DFT results

Within RPBE ΔSCF on r2SCAN+rVV10 geometries, a surface W atom (bonded to 10 W, and to 2 C of the adsorbate; 0.1 Å above the adsorbate-free surface's top heavy atom; one of 2 alike) beside intact adsorbed aniline on clean W(110) surface (surface coverage 0.88 nm⁻²) (remark: its lab check passed, but had no case like this) is found to have a core-level W 4f7/2 binding energy (from the Fermi level, calibrated to one measured line) of 31.27 eV and a core-level W 4f7/2 binding-energy shift (relative to the substrate's own line) of -0.12 eV.